Computed values

HSE predicts that Ca at the Ag position in AgLaOSe (P4/nmm) (1/8 substitution) (remark: doubtful: it includes the strain energy of another functional's geometry) has a ΔE_sub of -0.81 eV.
r2SCAN+SOC gives a neutral Ge vacancy (site 1 of 3) in La2Pd3RuGe4 (P-4m2) (30-atom cell) a density of states within about 0.4 eV of the Fermi energy of 0.501 states/eV per atom.
mBEEF gives the (101) surface of Pt2Ag3 (I4/mmm) (11.0 Å film) a density of states within about 0.2 eV of the Fermi energy of 0.477 states/eV per atom.
r²SCAN predicts that PtSn4 (Ccce) (remark: doubtful) has a density of states within about 0.4 eV of the Fermi energy of 0.353 states/eV per atom.
GGA-PBEsol gives C at the B position (site 3 of 4) in B4Co2FeNi (Pm) (1/16 substitution) a ΔE_sub of 2.17 eV.
r2SCAN+SOC predicts that TiRh4Al5 (P4/mmm) (remark: doubtful: it includes the strain energy of another functional's geometry) has a formation energy per atom of -1.01 eV/atom.
r2SCAN+rVV10 gives NiCuSn2 (Pmma) a density of states within about 0.4 eV of the Fermi energy of 0.464 states/eV per atom.
r²SCAN predicts that B at the C position in C4CoHgN4Se4 (I-4) (dopant: B, 25%) has an a-axis lattice constant of 11.23 Å, a unit-cell edge length c of 4.984 Å, an average nearest-neighbor distance at the doped site of 1.293 Å and an atomic volume change ΔΩ/Ω_0 of 1.406 %.
LDA gives the (001) surface of Zr3Ga3Al (C2/m) (12.6 Å film) (remark: doubtful: it includes the strain energy of another functional's geometry) a surface energy σ of 2.18 J/m2.
r²SCAN gives C3N4Nb4Ta3 (P3m1) a formation energy per atom of -0.93 eV/atom.
TM gives Pb at the Bi position in BiGaPt5 (P4/mmm) (1/4 substitution) a ΔE_sub of 0.03 eV.
GGA-PBEsol gives Br at the N position (site 2 of 2) in Al8C3N4 (R-3m) (dopant: Br, 8.33%) (remark: doubtful: this method may have relaxed the cell to another structure than the given one) a density of states within about 0.4 eV of the Fermi energy of 0.136 states/eV per atom.
PET-OMat-S (machine-learned potential) gives the (110) surface of IrCoGe2 (P4/mmm) (8.2 Å film) a surface energy σ of 0.72 J/m2.
SCAN+rVV10 gives LiFeCl4 (I-4) a reciprocal of the direction-averaged inverse hole effective mass of 1.976 mₑ and a largest local spin magnetic moment μ_spin of 3.916 μ_B.
GGA-PBEsol predicts that the (101) face of Fe4Ni4Pt5 (I4/m) (6.9 Å thick film) has a mean nearest-neighbour distance of 2.453 Å, an extent of the slab's atomic coordinates along the surface normal of 6.372 Å and a minimum nearest-neighbour distance of 2.367 Å.
r²SCAN gives the (0001) face of Ga4Ir2Sc (R-3m) (20.7 Å thick film) a mean nearest-neighbour distance of 2.566 Å, an extent of the slab's atomic coordinates along the surface normal of 19.27 Å and a minimum nearest-neighbour distance of 2.497 Å.
r²SCAN predicts that Co4PdPt3 (P4/mmm) has a density of states within about 0.4 eV of the Fermi energy of 0.854 states/eV per atom, an electron spin polarization in an energy window around E_F of -65.45 % and a largest local spin magnetic moment μ_spin of 2.122 μ_B.
AM05 gives the (11-20) face of CaI6KSb (P312) (7.8 Å thick film) (remark: doubtful: it includes the strain energy of another functional's geometry) a surface energy σ of 0.13 J/m2.
GGA-PBEsol gives a neutral Ni vacancy defect in β-NiO4U (24-atom cell, chemical potentials of the pure elements) a ΔE_f of 2.03 eV.
SG4 gives the (10-11) face of BaCu4P2 (R-3m) (3.4 Å thick film) (remark: doubtful: it includes the strain energy of another functional's geometry) a surface energy σ of 1.22 J/m2.
rev-vdW-DF2 gives La at the vanadium position in A15 GeV3 (1/24 substitution) a density of states within about 0.4 eV of the Fermi energy of 1.148 states/eV per atom.
vdW-DF2 gives NiRu2Y3 (P4/mmm) (remark: doubtful: it includes the strain energy of another functional's geometry) a formation energy per atom of -0.50 eV/atom.
HSE gives the (010) face of Ge3MoNi2 (Pmc2_1) (8.8 Å thick film) a workfunction of 4.13 eV.
LDA gives InPd2 (Pnma) a density of states within about 0.4 eV of the Fermi energy of 0.415 states/eV per atom.